DFT results

elementary step SiH2Cl* → SiH2* + Cl* on Si-terminated MoSi2(10-11) (hexagonal phase) | RPBE//rev-vdW-DF2 (remark: a pose with a barely broken bond is lower; the path may rise further; only an estimate, as no saddle converged) | reaction barrier measured from the adsorbed reactant: 0.04 eV
bond scission of adsorbed Ti(CH3)Cl that gives TiCl* and CH3* on the Al-terminated (110) surface of Al3Ti | optB88-vdW//rev-vdW-DF2 (remark: the same calculation in rev-vdW-DF2 missed its lab check) | reaction barrier measured from the adsorbed reactant: 0.84 eV
the reaction ring-C5* → CCCCC* on Ir(211), ring-C5: a ring of bare carbon atoms | optB88-vdW//rev-vdW-DF2 (remark: the same calculation in rev-vdW-DF2 missed its lab check) | reaction barrier measured from the adsorbed reactant: 0.68 eV
ligand dissociation step Al(L)Cl* → AlCl* + L* (L = N,N'-dimethylacetamidinate) on the Al/Sc-terminated Al3Sc(111) slab, Me-amd: N,N'-dimethylacetamidinate | optB88-vdW//rev-vdW-DF2 (remark: the same calculation in rev-vdW-DF2 missed its lab check) | reaction barrier measured from the adsorbed reactant: 0.37 eV
decomposition of chemisorbed or physisorbed Ti(CH3)Cl to surface-bound Ti(CH3) and Cl on N/Ti-terminated TiN(100) | optB88-vdW//rev-vdW-DF2 (remark: the same calculation in rev-vdW-DF2 missed its lab check; the top lies below the separated reactants or products) | reaction barrier measured from the adsorbed reactant: 1.52 eV
chlorine loss from adsorbed SiBrCl2 (SiBrCl2* → SiBrCl* + Cl*) on the Si/Ti-terminated C54-TiSi2(131) slab with bulk axes a < b < c | optB88-vdW//rev-vdW-DF2 (remark: the same calculation in rev-vdW-DF2 missed its lab check) | reaction barrier measured from the adsorbed reactant: 0.16 eV
MoH* → Mo* + H* on Mo(110) | RPBE//rev-vdW-DF2 | reaction barrier measured from the adsorbed reactant: 0.15 eV
surface reaction Rh(cyclo[CCHCHCHCH])(CO)2_ads → Rh(CO)2_ads + cyclo[CCHCHCHCH]_ads on Rh(111) | rev-vdW-DF2 (remark: this method missed its lab check; a ligand is bound by another atom than usual; the saddle has no imaginary mode on a rigid slab; the top lies below the separated reactants or products) | reaction barrier measured from the adsorbed reactant: 0.71 eV